{"formula": "BaMgRhIn2", "sg": "P4/mmm", "xc": "r2SCAN", "reflectance at 450 nm [%]": 54, "reflectance at 550 nm [%]": 48, "reflectance at 633 nm [%]": 46, "reflectance at 650 nm [%]": 45}
{"formula": "CsCl-type ScAg", "xc": "r2SCAN", "Sc 3d electron count per atom (filled states)": 1.8, "barycentre of the filled part of the Sc 3d band referenced to the Fermi energy [eV]": -1.76, "Ag 4d electron count per atom (filled states)": 9.7, "barycentre of the filled part of the Ag 4d band referenced to the Fermi energy [eV]": -5.36}
{"formula": "PdCuP", "sg": "F-43m", "xc": "r2SCAN", "lightness in the CIE L*a*b* color space": 82, "colour parameter a*": 10, "CIELAB b*": 58, "colour coordinate C* (CIELAB)": 59}
{"formula": "La5CoGe2", "sg": "Pbam", "xc": "r2SCAN", "plasma frequency ωp [eV]": 1.83, "rms Fermi velocity ⟨v_F²⟩^(1/2) [×10⁵ m/s]": 2.60, "ρ0λ product [×10⁻¹⁶ Ω m²]": 40.4, "minimum unscreened plasma frequency [eV]": 1.70, "maximum plasma frequency [eV]": 2.03, "ρλ along the most favorable axis [×10⁻¹⁶ Ω m²]": 35.4}
{"formula": "TlHgAlF6", "sg": "Imma", "xc": "r2SCAN shifted to the HSE06 gap", "photon energy at which the direct absorption coefficient reaches 1 μm⁻¹ [eV]": 4.53, "calculated absorption onset relative to the band gap [eV]": 0.24, "photon energy at which the direct absorption coefficient reaches 10 μm⁻¹ [eV]": 4.69, "α_dir(589 nm) [per μm]": 0.00, "theoretical maximum power conversion efficiency of a 0.5 μm thick solar cell from direct absorption [%]": 0.0}
{"formula": "Cu15Al4Ge", "sg": "P4/mmm", "xc": "r2SCAN", "σ_abs/V for a small spherical nanoparticle in water at λ = 400–700 nm [μm²/μm³]": 25, "σ_abs/V for a small spherical nanoparticle in water at λ = 700–1350 nm [μm²/μm³]": 1.8}
{"formula": "Ca2V2O7(O2)", "sg": "C2/c", "xc": "r2SCAN shifted to the HSE06 gap", "n∞": 1.81, "electronic part of the relative permittivity (εel)": 3.29, "refractive index at 589 nm": 1.85, "long-wavelength Δn": 0.084, "birefringence at a wavelength of 589 nm": 0.090, "Abbe number Vd": 29}
{"formula": "BaNb3O7N", "sg": "Cm", "xc": "r2SCAN", "mean Ba Bader volume [Å^3]": 26.2, "mean Nb Bader volume [Å^3]": 9.7, "mean O Bader volume [Å^3]": 15.3, "mean N Bader volume [Å^3]": 15.3}